Simulation summary

| Compound | Space group | Case | Functional | Workfunction [eV] |
|---|---|---|---|---|
| BaMg4Si2 | Cmmm, orthorhombic | (061) facet | DFT-r2SCAN | 3.03 |
| Y6Ir5 | C2/m, monoclinic | (100) facet | r2SCAN+rVV10 | 2.90 |
| Hf3AlC | Cmcm, orthorhombic | (150) facet | DFT-r2SCAN | 3.61 |
| CsCl-type ZrZn | - | (210) facet | r2SCAN+rVV10 | 3.98 |
| Ho5S7 | C2/m, monoclinic | (101) facet | DFT-r2SCAN | 3.86 |
| CaBeGe | P-6m2 | (0001) surface | DFT-r2SCAN | 1.60 |
| Sr2Ga | Pnma, orthorhombic | (112) facet | r2SCAN+rVV10 | 2.91 |
| HfPtAu | P4/nmm, tetragonal | (110) facet | DFT-r2SCAN | 4.58 |